tetragonal Nb5Ge3, +2% biaxial strain in (001), no Poisson relaxation
functional: r2SCAN meta-GGA
density of states within about 0.4 eV of the Fermi level: 0.419 states/eV per atom
energy relative to the unstrained cell: 18.07 meV/atom
mean in-plane stress, positive in tension: 8.433 GPa

cubic iron (Fe) (Im-3m), ↑↓↑↓ spin stacking of (001) planes
functional: rSCAN
density of states within about 0.4 eV of the Fermi level: 1.736 states/eV per atom
largest spin moment on one atom: 1.962 μB
experimental value: Fe (Im-3m): ordered moment = 2.18 μB (for Fe, spin moment, 3d plus 4s, neutron diffraction)

hexagonal MoNb2N3 (P-62m)
functional: r2SCAN meta-GGA
density of states within about 0.4 eV of the Fermi level: 0.337 states/eV per atom

nickel oxide (NiO), two-dimensional (2D) nanosheet
functional: revPBE
density of states within about 0.4 eV of the Fermi level: 0.900 states/eV per atom
spin polarisation near the Fermi level: -57.99 %
largest spin moment on one atom: 1.015 μB